Computed values

r2SCAN+rVV10 predicts that an F atom (bonded to Zn of the surface; accepting an H bond from O) of reacted NF3 (split into NO (with O from the slab, on O) and 3 × F (on Zn)) on (0001) face of wurtzite-structure ZnO after hydroxylation, carrying 5.6 OH bridges per nm² (coverage 0.92 per nm²) (remark: the slab has an unscreened polarization field; other products may be lower) has an adsorbate–surface F–Zn bond length of 2.04 Å, a r(H···A) as hydrogen-bond acceptor from O–H of 1.71 Å and a vertical offset Δz from the highest non-H atom of the pre-adsorption surface of 0.2 Å.